First-principles data

[LDA] tetragonal CrPt4Ni3 in #139: orbital magnetic moment of the most magnetic element = 0.073 μB, Voigt-Reuss-Hill Poisson ratio ν_VRH = 0.314, aggregate compressional wave velocity VP = 5.105 km s⁻¹, transverse acoustic velocity vT in polycrystalline form = 2.660 km s⁻¹, θD from elastic constants = 380.6 K
[WC] hexagonal Co3Pd in #187: orbital magnetic moment of the most magnetic element = 0.100 μB
[PBEsol] tetragonal TaMn2Ga in #123, +1.2% isotropic strain within the (001) plane: orbital magnetic moment of the most magnetic element = 0.038 μB, energy difference ΔE with respect to the unstrained lattice = 3.263 meV atom⁻¹, average in-plane stress (σxx + σyy)/2 (tensile > 0) = 2.831 GPa
[LDA] tetragonal MnPd2PtNi4 in #123: orbital magnetic moment of the most magnetic element = 0.017 μB, Voigt-Reuss-Hill Poisson ratio ν_VRH = 0.319, aggregate compressional wave velocity VP = 5.301 km s⁻¹, transverse acoustic velocity vT in polycrystalline form = 2.732 km s⁻¹, θD from elastic constants = 398.1 K
[PBEsol] Ni2FeCo in I-4m2: orbital magnetic moment of the most magnetic element = 0.049 μB, Hill shear modulus = 111.6 GPa, Young's modulus (Voigt–Reuss–Hill average) = 287.4 GPa, Voigt-Reuss-Hill Poisson ratio ν_VRH = 0.288, aggregate compressional wave velocity VP = 6.417 km s⁻¹, transverse acoustic velocity vT in polycrystalline form = 3.500 km s⁻¹
[WC] tetragonal FeCoAl in #107, using the FeCoGa cell parameters: orbital magnetic moment of the most magnetic element = 0.066 μB
[PBEsol] tetragonal FePt2Ga in #139, uniaxial strain ∥ [001]: +2%, transverse dimensions constant: orbital magnetic moment of the most magnetic element = 0.028 μB, energy difference ΔE with respect to the unstrained lattice = 4.649 meV atom⁻¹, uniaxial stress (+ tensile, − compressive) = 5.595 GPa
[LDA] cubic TaRuCoGa in #216: orbital magnetic moment of the most magnetic element = 0.027 μB
[PBEsol] L21 ZrCo2Ga, +2% isotropic strain within the (001) plane: orbital magnetic moment of the most magnetic element = 0.024 μB, energy difference ΔE with respect to the unstrained lattice = 8.237 meV atom⁻¹, average in-plane stress (σxx + σyy)/2 (tensile > 0) = 4.815 GPa
[LDA] tetragonal Fe2ZnSi in #123, uniaxial strain ε = +1.5% along [001]: orbital magnetic moment of the most magnetic element = 0.040 μB
[LDA] tetragonal MnPtPd2 in #123: orbital magnetic moment of the most magnetic element = 0.061 μB, Voigt-Reuss-Hill Poisson ratio ν_VRH = 0.330, aggregate compressional wave velocity VP = 4.961 km s⁻¹, transverse acoustic velocity vT in polycrystalline form = 2.497 km s⁻¹, θD from elastic constants = 346.8 K
[r²SCAN] tetragonal FeNi3 in #123 (remark: not the ground state; doubtful): orbital magnetic moment of the most magnetic element = 0.046 μB
[r²SCAN] orthorhombic MnRhNiIn in #47: orbital magnetic moment of the most magnetic element = 0.008 μB, Voigt-Reuss-Hill Poisson ratio ν_VRH = 0.330, aggregate compressional wave velocity VP = 5.027 km s⁻¹, transverse acoustic velocity vT in polycrystalline form = 2.534 km s⁻¹, θD from elastic constants = 345.8 K
[rVV10] tetragonal BaVMnP2 in #119 (remark: doubtful): orbital magnetic moment of the most magnetic element = 0.031 μB, Voigt-Reuss-Hill Poisson ratio ν_VRH = 0.252, aggregate compressional wave velocity VP = 4.620 km s⁻¹, transverse acoustic velocity vT in polycrystalline form = 2.660 km s⁻¹, θD from elastic constants = 324.1 K
[PBEsol] L12 CrPt3 in #221, +3% isotropic strain within the (110) plane: orbital magnetic moment of the most magnetic element = 0.177 μB, energy difference ΔE with respect to the unstrained lattice = 35.44 meV atom⁻¹, average in-plane stress (σxx + σyy)/2 (tensile > 0) = 12.84 GPa
[LDA] tetragonal FeSiAl in #107: orbital magnetic moment of the most magnetic element = 0.017 μB
[PBEsol] MnCo2Al in Fm-3m, +0.75% biaxial strain in the (001) plane: orbital magnetic moment of the most magnetic element = 0.015 μB, energy difference ΔE with respect to the unstrained lattice = 1.060 meV atom⁻¹, average in-plane stress (σxx + σyy)/2 (tensile > 0) = 2.033 GPa
[LDA] Ru2FeAl in Fm-3m, +0.8% biaxial strain in the (110) plane (remark: not the ground state): orbital magnetic moment of the most magnetic element = 0.081 μB, energy difference ΔE with respect to the unstrained lattice = 2.405 meV atom⁻¹, average in-plane stress (σxx + σyy)/2 (tensile > 0) = 3.776 GPa
[rVV10] Ru2CoPt4Cu in P4/mmm: orbital magnetic moment of the most magnetic element = 0.064 μB, Voigt-Reuss-Hill Poisson ratio ν_VRH = 0.311, aggregate compressional wave velocity VP = 4.681 km s⁻¹, transverse acoustic velocity vT in polycrystalline form = 2.450 km s⁻¹, θD from elastic constants = 333.1 K
[PBEsol] CoNi in Pmma: orbital magnetic moment of the most magnetic element = 0.070 μB
[PBEsol] TiMnRu2 in P4/mmm: orbital magnetic moment of the most magnetic element = 0.038 μB
[WC] Cu3Au-type PtNi3, -1% isotropic strain within the (111) plane: orbital magnetic moment of the most magnetic element = 0.023 μB
[PBEsol] L10 FePt, at p = 2 GPa: orbital magnetic moment of the most magnetic element = 0.061 μB
[WC] cubic Co3Ga in #221: orbital magnetic moment of the most magnetic element = 0.097 μB